Calculated properties

We ran HSE06 ΔSCF on r²SCAN geometries on the metal atom (of those within 4 Å) whose 1s level changes most at an O vacancy (charge +2) in In-Zn-O in the amorphous phase (In:Zn at. ratio 1:2) (remark: not checked against measurements; a learned potential made the glass; some sites include a lasting rearrangement of the glass) and found that its Zn 2p binding energy shift scatter (1σ, 4 sites where the selected atom is Zn) is 0.25 eV.